In-Ga-O in the amorphous phase (In:Ga at. ratio 1:2), Ga atom (bonded to 5 O; to 4 O without the defect; 2.71 Å from the defect) at interstitial H (charge +1; as a hydroxyl; nearest metals Ga at 2.3 Å, In at 2.5 Å, In at 2.5 Å, Ga at 2.7 Å and Ga at 2.9 Å); r2SCAN (remark: not checked against measurements; a learned potential made the glass; without the cell's charged background, about 0.2 eV higher per unit of positive charge; with the core hole its sign may differ); initial-state Ga 1s binding-energy shift (relative to its element's mean in the defect-free film): 0.20 eV; initial-state Ga 1s binding-energy shift (relative to the same atom without the defect): 0.10 eV
amorphous Ga<sub>2</sub>O<sub>3</sub> (a-Ga<sub>2</sub>O<sub>3</sub>), Ga atom (bonded to 5 O; to 4 O without the defect; 3.36 Å from the defect) at an O vacancy (charge +2; the missing O was bonded to 3 Ga; nearest metals Ga at 2.0 Å, Ga at 2.1 Å, Ga at 2.7 Å, Ga at 3.0 Å and Ga at 3.0 Å); r2SCAN (remark: not checked against measurements; a learned potential made the glass; without the cell's charged background, about 0.2 eV higher per unit of positive charge; with the core hole its sign may differ); initial-state Ga 1s binding-energy shift (relative to its element's mean in the defect-free film): -0.27 eV; initial-state Ga 1s binding-energy shift (relative to the same atom without the defect): 0.06 eV
In-Ga-O in the amorphous phase (In:Ga at. ratio 1:5), Ga atom (bonded to 5 O; to 4 O without the defect; 2.63 Å from the defect) at interstitial H (charge -1; as a hydroxyl; nearest metals Ga at 2.6 Å, Ga at 2.6 Å, In at 2.8 Å, Ga at 3.1 Å and Ga at 3.1 Å); r2SCAN (remark: not checked against measurements; a learned potential made the glass; metals trap two of the electrons, and in HSE06 such forms are almost never as stable as charge +1; without the cell's charged background, about 0.2 eV higher per unit of positive charge; with the core hole its sign may differ); initial-state Ga 1s binding-energy shift (relative to its element's mean in the defect-free film): -0.17 eV; initial-state Ga 1s binding-energy shift (relative to the same atom without the defect): -0.27 eV
amorphous indium gallium zinc oxide with an atomic ratio of In:Ga:Zn = 1:3:2, Ga atom (bonded to 4 O; 1.90 Å from the defect) at an O vacancy (charge +2; the missing O was bonded to 3 Ga; nearest metals Ga at 1.9 Å, Ga at 1.9 Å, Ga at 2.4 Å, Zn at 2.7 Å and Zn at 3.1 Å); r2SCAN (remark: not checked against measurements; a learned potential made the glass; without the cell's charged background, about 0.2 eV higher per unit of positive charge; with the core hole its sign may differ); initial-state Ga 1s binding-energy shift (relative to its element's mean in the defect-free film): 0.57 eV; initial-state Ga 1s binding-energy shift (relative to the same atom without the defect): 0.66 eV
amorphous indium gallium zinc oxide with an atomic ratio of In:Ga:Zn = 2:2:1, Ga atom (neighbours O at 1.86, 1.88 and 1.90 Å; H at 1.58 Å; nearest metal Zn at 3.08 Å; 1.58 Å from the defect) at interstitial H (charge -1; as H on metal; nearest metals Ga at 1.6 Å, In at 2.5 Å, Zn at 3.3 Å, Zn at 3.3 Å and In at 3.3 Å); r2SCAN (remark: not checked against measurements; a learned potential made the glass; usually not the lowest form at this charge; without the cell's charged background, about 0.2 eV higher per unit of positive charge; with the core hole its sign may differ); initial-state Ga 1s binding-energy shift (relative to its element's mean in the defect-free film): -0.21 eV; initial-state Ga 1s binding-energy shift (relative to the same atom without the defect): -0.31 eV
a-InGaZnO<sub>4</sub> at a low density of 4.75 g/cm³, Ga atom (bonded to 4 O; 3.50 Å from the defect) at interstitial H (charge -1; as H on metal; nearest metals Zn at 1.7 Å, In at 1.9 Å, In at 3.4 Å, Zn at 3.5 Å and Ga at 3.5 Å); r2SCAN (remark: not checked against measurements; a learned potential made the glass; usually not the lowest form at this charge; includes a lasting rearrangement of the glass; without the cell's charged background, about 0.2 eV higher per unit of positive charge; with the core hole its sign may differ); initial-state Ga 1s binding-energy shift (relative to its element's mean in the defect-free film): -0.17 eV; initial-state Ga 1s binding-energy shift (relative to the same atom without the defect): -0.16 eV
amorphous indium gallium zinc oxide with an atomic ratio of In:Ga:Zn = 1:3:6, Ga atom (bonded to 4 O; 3.57 Å from the defect) at interstitial H (charge +1; as a hydroxyl; nearest metals Zn at 2.4 Å, Ga at 2.5 Å, Zn at 2.6 Å, Zn at 2.8 Å and Zn at 2.9 Å); r2SCAN (remark: not checked against measurements; a learned potential made the glass; without the cell's charged background, about 0.2 eV higher per unit of positive charge; with the core hole its sign may differ); initial-state Ga 1s binding-energy shift (relative to its element's mean in the defect-free film): -0.05 eV; initial-state Ga 1s binding-energy shift (relative to the same atom without the defect): 0.00 eV
amorphous In-Ga-Zn oxide (In:Ga:Zn = 1:2:1), Ga atom (with a share of the trapped electrons; neighbours O at 1.88, 1.92 and 2.06 Å; nearest metal Ga at 2.61 Å; 1.63 Å from the defect) at an O vacancy (charge 0; the missing O was bonded to 3 Ga; nearest metals Ga at 1.6 Å, Ga at 1.8 Å, Ga at 2.4 Å, Zn at 2.7 Å and Ga at 3.5 Å); r2SCAN (remark: not checked against measurements; a learned potential made the glass; with the core hole its sign may differ); initial-state Ga 1s binding-energy shift (relative to its element's mean in the defect-free film): 0.43 eV; initial-state Ga 1s binding-energy shift (relative to the same atom without the defect): 0.37 eV
Ga-Zn-O in the amorphous phase (Ga:Zn at. ratio 5:1), Ga atom (bonded to 5 O; 3.87 Å from the defect) at an O vacancy holding one H (charge +1; as H on metal; the missing O was bonded to 2 Ga and 1 Zn; nearest metals Ga at 1.9 Å, Ga at 2.0 Å, Ga at 3.2 Å, Ga at 3.3 Å and Zn at 3.5 Å); r2SCAN (remark: not checked against measurements; a learned potential made the glass; without the cell's charged background, about 0.2 eV higher per unit of positive charge; with the core hole its sign may differ); initial-state Ga 1s binding-energy shift (relative to its element's mean in the defect-free film): -0.18 eV; initial-state Ga 1s binding-energy shift (relative to the same atom without the defect): 0.15 eV
amorphous indium gallium zinc oxide with an atomic ratio of In:Ga:Zn = 1:1:2, Ga atom (bonded to 4 O; 3.76 Å from the defect) at an O vacancy (charge 0; the missing O was bonded to 1 In, 1 Ga and 2 Zn; nearest metals In at 1.5 Å, Zn at 2.2 Å, Zn at 2.3 Å, Ga at 2.7 Å and Zn at 3.5 Å); r2SCAN (remark: not checked against measurements; a learned potential made the glass; with the core hole its sign may differ); initial-state Ga 1s binding-energy shift (relative to its element's mean in the defect-free film): -0.49 eV; initial-state Ga 1s binding-energy shift (relative to the same atom without the defect): -0.18 eV
Ga-Zn-O in the amorphous phase (Ga:Zn at. ratio 2:1), Ga atom (with a share of the trapped electrons; neighbours O at 1.94, 1.97, 1.97 and 2.09 Å; nearest metal Ga at 2.41 Å; 2.52 Å from the defect) at interstitial H (charge -1; as a hydroxyl; nearest metals Ga at 2.5 Å, Ga at 2.5 Å, Zn at 2.9 Å, Ga at 3.0 Å and Ga at 3.2 Å); r2SCAN (remark: not checked against measurements; a learned potential made the glass; metals trap two of the electrons, and in HSE06 such forms are almost never as stable as charge +1; includes a lasting rearrangement of the glass; without the cell's charged background, about 0.2 eV higher per unit of positive charge; with the core hole its sign may differ); initial-state Ga 1s binding-energy shift (relative to its element's mean in the defect-free film): 0.02 eV; initial-state Ga 1s binding-energy shift (relative to the same atom without the defect): -0.38 eV
amorphous In-Ga-Zn oxide (In:Ga:Zn = 2:1:1), Ga atom (bonded to 4 O; to 5 O without the defect; 3.41 Å from the defect) at interstitial H (charge +1; as a hydroxyl; nearest metals In at 2.7 Å, In at 2.7 Å, In at 2.8 Å, In at 3.2 Å and Ga at 3.4 Å); r2SCAN (remark: not checked against measurements; a learned potential made the glass; without the cell's charged background, about 0.2 eV higher per unit of positive charge; with the core hole its sign may differ); initial-state Ga 1s binding-energy shift (relative to its element's mean in the defect-free film): 0.18 eV; initial-state Ga 1s binding-energy shift (relative to the same atom without the defect): 0.18 eV
amorphous In-Ga-Zn oxide (In:Ga:Zn = 1:4:1), Ga atom (bonded to 4 O; 2.70 Å from the defect) at an O vacancy (charge +2; the missing O was bonded to 1 In and 2 Ga; nearest metals In at 2.2 Å, Ga at 2.7 Å, Ga at 2.8 Å, In at 3.3 Å and Ga at 3.5 Å); r2SCAN (remark: not checked against measurements; a learned potential made the glass; without the cell's charged background, about 0.2 eV higher per unit of positive charge; with the core hole its sign may differ); initial-state Ga 1s binding-energy shift (relative to its element's mean in the defect-free film): 0.12 eV; initial-state Ga 1s binding-energy shift (relative to the same atom without the defect): 0.42 eV
In-Ga-O in the amorphous phase (In:Ga at. ratio 3:1), Ga atom (bonded to 4 O; 2.84 Å from the defect) at interstitial H (charge -1; as H on metal; nearest metals In at 1.8 Å, In at 2.0 Å, Ga at 2.8 Å, In at 3.0 Å and Ga at 3.7 Å); r2SCAN (remark: not checked against measurements; a learned potential made the glass; usually not the lowest form at this charge; without the cell's charged background, about 0.2 eV higher per unit of positive charge; with the core hole its sign may differ); initial-state Ga 1s binding-energy shift (relative to its element's mean in the defect-free film): -0.31 eV; initial-state Ga 1s binding-energy shift (relative to the same atom without the defect): -0.07 eV
In-Ga-O in the amorphous phase (In:Ga at. ratio 1:1), Ga atom (bonded to 4 O; 3.95 Å from the defect) at an O vacancy holding two H (charge 0; as two H on metals; the missing O was bonded to 1 In and 2 Ga; nearest metals Ga at 1.9 Å, Ga at 2.0 Å, In at 2.2 Å, In at 3.5 Å and Ga at 3.7 Å); r2SCAN (remark: not checked against measurements; a learned potential made the glass; with the core hole its sign may differ); initial-state Ga 1s binding-energy shift (relative to its element's mean in the defect-free film): 0.08 eV; initial-state Ga 1s binding-energy shift (relative to the same atom without the defect): 0.04 eV
Ga-Zn-O in the amorphous phase (Ga:Zn at. ratio 1:1), Ga atom (bonded to 4 O; 3.09 Å from the defect) at an O vacancy holding one H (charge -1; as H on metal; the missing O was bonded to 2 Ga and 2 Zn; nearest metals Ga at 1.3 Å, Zn at 1.8 Å, Zn at 2.1 Å, Zn at 3.2 Å and Zn at 3.4 Å); r2SCAN (remark: not checked against measurements; a learned potential made the glass; metals trap two of the electrons, and in HSE06 such forms are almost never as stable as charge +1; without the cell's charged background, about 0.2 eV higher per unit of positive charge; with the core hole its sign may differ); initial-state Ga 1s binding-energy shift (relative to its element's mean in the defect-free film): -0.22 eV; initial-state Ga 1s binding-energy shift (relative to the same atom without the defect): -0.31 eV
Ga-Zn-O in the amorphous phase (Ga:Zn at. ratio 1:2), Ga atom (bonded to 5 O; to 4 O without the defect; 3.68 Å from the defect) at interstitial H (charge -1; as H on metal; nearest metals Ga at 1.6 Å, Zn at 1.8 Å, Zn at 2.8 Å, Ga at 2.9 Å and Ga at 2.9 Å); r2SCAN (remark: not checked against measurements; a learned potential made the glass; usually not the lowest form at this charge; without the cell's charged background, about 0.2 eV higher per unit of positive charge; with the core hole its sign may differ); initial-state Ga 1s binding-energy shift (relative to its element's mean in the defect-free film): 0.04 eV; initial-state Ga 1s binding-energy shift (relative to the same atom without the defect): -0.13 eV
Ga-Zn-O in the amorphous phase (Ga:Zn at. ratio 1:5), Ga atom (bonded to 4 O; 2.28 Å from the defect) at interstitial H (charge -1; as a hydroxyl; nearest metals Zn at 2.2 Å, Ga at 2.3 Å, Zn at 2.5 Å, Zn at 2.6 Å and Zn at 2.7 Å); r2SCAN (remark: not checked against measurements; a learned potential made the glass; metals trap two of the electrons, and in HSE06 such forms are almost never as stable as charge +1; includes a lasting rearrangement of the glass; without the cell's charged background, about 0.2 eV higher per unit of positive charge; with the core hole its sign may differ); initial-state Ga 1s binding-energy shift (relative to its element's mean in the defect-free film): 0.22 eV; initial-state Ga 1s binding-energy shift (relative to the same atom without the defect): -0.10 eV
amorphous indium gallium zinc oxide with an atomic ratio of In:Ga:Zn = 4:1:1, Ga atom (bonded to 5 O; 3.35 Å from the defect) at interstitial H (charge -1; as H on metal; nearest metals In at 1.8 Å, Zn at 2.1 Å, In at 2.6 Å, Zn at 2.8 Å and In at 3.0 Å); r2SCAN (remark: not checked against measurements; a learned potential made the glass; usually not the lowest form at this charge; without the cell's charged background, about 0.2 eV higher per unit of positive charge; with the core hole its sign may differ); initial-state Ga 1s binding-energy shift (relative to its element's mean in the defect-free film): 0.23 eV; initial-state Ga 1s binding-energy shift (relative to the same atom without the defect): 0.12 eV